Simulation summary

Calculations on the band of the bend of SiH bonded to three Si (6 modes per cell) at the reacting site before the step N-H* + HfCl4 → N-HfCl3* + HCl on dimerized Si(100)-(2×1) slab with one Si–NH2 and one Si–H bond per dimer (all Si–NH2 on the same side of the row) (supercell cross-section 1.2 nm²) with rev-vdW-DF2 yield an intensity-weighted average harmonic wavenumber of 589 1/cm.